DFT results

1. Sr₂DyCu₂GaO₇ in Ima2: r2SCAN elastic constant C11 185 GPa, elastic constant C12 74.5 GPa, elastic constant C13 68.9 GPa, elastic constant C22 240 GPa, elastic constant C23 88.5 GPa, elastic constant C33 267 GPa
2. KCu₂Se₂ in I4/mmm: r2SCAN elastic constant C11 72.1 GPa, elastic constant C12 15.8 GPa, elastic constant C13 30.8 GPa, elastic constant C33 44.9 GPa, elastic constant C44 15.9 GPa, elastic constant C66 15.5 GPa